## RbEuSb (P4/nmm, no. 129)
r2SCAN+rVV10 results
average electron effective mass: 0.83 m_e

## Y2CoSb (P21/m, no. 11)
r2SCAN meta-GGA results
density of states at the Fermi level with spin-orbit coupling: 0.58 per eV per atom

## NiTeO4 (P2/m, no. 10)
r2SCAN+U+rVV10 results
2p orbital population per O atom (occupied states): 5.0
centre of gravity of the occupied O 2p states with respect to the top of the valence band: -3.44 eV

## Ca2Au3Sn2 (R-3m, no. 166)
r2SCAN meta-GGA results
formation energy from the elements: -0.7 eV/atom

## Ca2GeSi (P21/m)
r2SCAN meta-GGA results
Ca 3d projected DOS at the Fermi level (states/eV per Ca atom): 0.40
Ge 4s projected DOS at the Fermi level (states/eV per Ge atom): 0.030
Ge 4p projected DOS at the Fermi level (states/eV per Ge atom): 0.20
Si 3p projected DOS at the Fermi level (states/eV per Si atom): 0.21

## Mg8Au2In (C2/m, no. 12)
r2SCAN meta-GGA results
5d orbital population per Au atom (occupied states): 9.8
occupied Au 5d band center relative to the Fermi level: -5.43 eV
5s orbital population per In atom (occupied states): 1.7
occupied In 5s band center relative to the Fermi level: -5.62 eV
5p orbital population per In atom (occupied states): 3.7
occupied In 5p band center relative to the Fermi level: -2.33 eV

## Y2Au3In (Fmmm, no. 69)
r2SCAN meta-GGA results
average volume of yttrium atoms by Bader partitioning: 15.7 Å3
average volume of gold atoms by Bader partitioning: 26.3 Å3
average volume of indium atoms by Bader partitioning: 22.3 Å3

## CaMg8Al4 (I4/mmm, no. 139)
r2SCAN meta-GGA results
mean Bader effective charge Q_B of Ca: 1.31 e
mean Bader effective charge Q_B of Mg: 1.19 e
mean Bader effective charge Q_B of Al: -2.53 e

## CaLaCoO4 (I4mm, no. 107)
r2SCAN+U results
2p orbital population per O atom (occupied states): 5.0
centre of gravity of the occupied O 2p states with respect to the top of the valence band: -2.37 eV

## Cs2In3Cl5 (C2/m, no. 12)
r2SCAN meta-GGA results
r2SCAN-calculated gap in the absence of spin-orbit effects: 1.61 eV

## La6TcI10 (P-1)
r2SCAN+rVV10 results
La–Tc nearest-neighbor distance: 2.83 Å
La–I nearest-neighbor distance: 3.16 Å

## ordered Ga0.5Al0.5 (P-1, no. 2)
r2SCAN meta-GGA results
plasma energy: 11.65 eV
rms Fermi velocity ⟨v_F²⟩^(1/2): 15.4 ×10⁵ m/s
resistivity–mean free path product (ρλ): 5.83 ×10⁻¹⁶ Ω m²
lowest plasma frequency ω_p: 11.13 eV
maximum plasma frequency: 12.15 eV
figure of merit ρλ along the optimal transport axis: 5.42 ×10⁻¹⁶ Ω m²

## ZrTiCN (R3m)
r2SCAN meta-GGA results
real relative permittivity (n² − k²) at 633 nm: 1.7
optical dielectric constant (imaginary part, 633 nm): 4.3

## Ca3In2Sn4 (C2/m), 119Sn Mössbauer spectrum
r2SCAN meta-GGA results
average isomer shift relative to CaSnO3 or SnO2: 2.10 mm/s

## Sr3Fe2O4Cl2 (I4/mmm)
HSE06 hybrid DFT results
calculated E_gap: 3.4 eV

## Ca2Pd5Cu5 (Pmmm, no. 47)
r2SCAN meta-GGA results
Ca 3d projected DOS at the Fermi level (states/eV per Ca atom): 0.17
Pd 4d projected DOS at the Fermi level (states/eV per Pd atom): 0.22
Cu 3d projected DOS at the Fermi level (states/eV per Cu atom): 0.091

## YInS3 (Ama2)
r2SCAN+rVV10 shifted to the HSE06 gap results
refractive index in the long-wavelength limit: 2.28
electronic dielectric constant: 5.20
index of refraction at 589 nm: 2.41
zero-frequency electronic birefringence Δn(0): 0.125
optical birefringence at 589 nm: 0.147
constringence: 13

## TlScGeI6 (P312, no. 149)
r2SCAN+rVV10 shifted to the HSE06 gap results
refractive index in the long-wavelength limit: 2.37
electronic dielectric constant: 5.62
index of refraction at 589 nm: 2.58
zero-frequency electronic birefringence Δn(0): 0.069
optical birefringence at 589 nm: 0.128
constringence: 7.0

## MoRuRhPt (Pmmm, no. 47)
r2SCAN meta-GGA results
4d orbital population per Mo atom (occupied states): 5.1
occupied Mo 4d band center relative to the Fermi level: -3.49 eV
4d orbital population per Ru atom (occupied states): 7.2
occupied Ru 4d band center relative to the Fermi level: -3.05 eV
4d orbital population per Rh atom (occupied states): 8.2
occupied Rh 4d band center relative to the Fermi level: -3.42 eV

## Na6Ge2S7 (C2/c, no. 15)
r2SCAN shifted to the HSE06 gap results
direct absorption onset at α = 1 μm⁻¹: 3.81 eV
calculated optical absorption onset relative to E_g: 0.14 eV
direct absorption onset at α = 10 μm⁻¹: 4.14 eV
α_dir(589 nm): 0.00 per μm
theoretical maximum power conversion efficiency of a 0.5 μm thick solar cell from direct absorption: 0.4 %

## BaCa2LaAu4 (R-3m, no. 166)
r2SCAN meta-GGA results
ħω_p (intraband, unscreened): 4.03 eV
lowest bare plasma energy over all polarisations: 2.83 eV
position of the lowest plasmon resonance: 2.63 eV
photon-energy span of the clear window above the plasmon: 0.00 eV
localised surface plasmon Q factor (−ε_1/ε_2) for 633 nm light: 1.2
solar absorptance of an opaque sample: 40 %

## TiCo3Zn2 (Cmmm)
r2SCAN meta-GGA results
volume: 12 Å3/atom

## Ta2CSb2 (R-3m, no. 166)
r2SCAN+rVV10 results
ħω_p (intraband, unscreened): 5.26 eV
lowest bare plasma energy over all polarisations: 1.11 eV
position of the lowest plasmon resonance: 18.85 eV
solar absorptance of an opaque sample: 42 %
visible light transmittance of a 10 nm film: 22 %
hyperbolic bandwidth: 0.33 eV

## HfPt8 (I4/mmm)
r2SCAN meta-GGA results
imaginary dielectric function ε_2 (interband only) at 0.5 eV: 92
imaginary dielectric function ε_2 (interband only) at 0.75 eV: 69
imaginary dielectric function ε_2 (interband only) at 1 eV: 47
imaginary dielectric function ε_2 (interband only) at 1.25 eV: 32
imaginary dielectric function ε_2 (interband only) at 1.5 eV: 27
imaginary dielectric function ε_2 (interband only) at 2 eV: 21

## Rb3MgHg2Cl9 (P-3m1)
r2SCAN+rVV10 results
formation energy from the elements: -1.7 eV/atom

## Y4Ir3Pd (P4/mmm, no. 123)
r2SCAN meta-GGA results
mean Bader effective charge Q_B of Y: 1.68 e
mean Bader effective charge Q_B of Ir: -1.83 e
mean Bader effective charge Q_B of Pd: -1.25 e

## Ti4WMn5 (P4/mmm)
r2SCAN meta-GGA results
volume: 13 Å3/atom

## Mg3InGa (P21/m, no. 11)
r2SCAN meta-GGA results
calculated E_gap: 0.0 eV

## NiSbBO5 (C2/c)
r2SCAN+U results
maximum local spin magnetic moment μ_spin within a sphere: 1.69 μB

## VSe3 (P21/m)
HSE06 hybrid DFT results
calculated E_gap: 0.0 eV

## Pr2Cu2O5 (Pbam, no. 55)
r2SCAN meta-GGA results
volume: 12 Å3/atom

## ordered MnI0.5Br1.5 (P-3m1, no. 164)
r2SCAN+U+rVV10 results
m_e* in the ab plane: 1.3 m_e